First-principles data

compound  symmetry  case  method  remark  result
monoclinic HfO2  P21/c, No. 14  (O_i + H_i) complex, μ_tot(q = 0) = 1 μB, μ_tot(q = -1) = 0 μB  DD-r2SCAN + one-dimensional multiphonon theory with HSE06 coupling  one charge is never the lowest (negative U); the host also self-traps holes; from an extrapolated curve; near or past the s-wave limit, so it only shows fast capture; such values missed their lab check badly, and real capture can be far faster  σ_p(T = 300 K) for direct multiphonon capture of a hole at a defect of charge -1 7.8e-15 cm²
wurtzite AlN  -  (H_i + Mg_Al) complex, μ_tot(q = -1) = 1 μB, μ_tot(q = -2) = 0 μB  HSE06 + one-dimensional multiphonon theory  one charge is never the lowest (negative U); the pair isn't bound at some charges; such values missed their lab check badly, and real capture can be far faster  direct multiphonon-emission cross section for conduction-band electron capture at 300 K, q = -1 1.4e-18 cm²; direct multiphonon-emission cross section for conduction-band electron capture at 150 K, q = -1 2.1e-19 cm²; direct multiphonon-emission cross section for conduction-band electron capture at 450 K, q = -1 4.7e-18 cm²; electron trapping coefficient at 300 K via direct multiphonon emission, trap charge state -1 prior to capture 2.9e-11 cm³/s; apparent activation energy for thermally activated electron capture, from σ_n(T) near 300 K, capture at charge -1 0.08 eV
α-GaN  -  (v_N + Be_Ga) complex, μ_tot(q = +1) = 1 μB, μ_tot(q = 0) = 0 μB  HSE06 + one-dimensional multiphonon theory  one charge is never the lowest (negative U); other routes probably dominate; such values missed their lab check badly, and real capture can be far faster  direct multiphonon-emission cross section for conduction-band electron capture at 300 K, q = +1 5.5e-18 cm²; direct multiphonon-emission cross section for conduction-band electron capture at 150 K, q = +1 3.9e-19 cm²; direct multiphonon-emission cross section for conduction-band electron capture at 450 K, q = +1 4.7e-17 cm²; electron trapping coefficient at 300 K via direct multiphonon emission, trap charge state +1 prior to capture 1.4e-10 cm³/s; apparent activation energy for thermally activated electron capture, from σ_n(T) near 300 K, capture at charge +1 0.13 eV; σ_p(T = 300 K) for direct multiphonon capture of a hole at a defect of charge 0 8.2e-17 cm²
zinc-blende GaAs  -  (v_Ga + Be_Ga) complex, μ_tot(q = -2) = 2 μB, μ_tot(q = -3) = 1 μB  DD-r2SCAN + one-dimensional multiphonon theory with HSE06 coupling  the pair isn't bound at some charges; from an extrapolated curve; other routes probably dominate; such values missed their lab check badly, and real capture can be far faster  direct multiphonon-emission cross section for conduction-band electron capture at 300 K, q = -2 2.1e-20 cm²; σ_p(T = 300 K) for direct multiphonon capture of a hole at a defect of charge -3 5e-22 cm²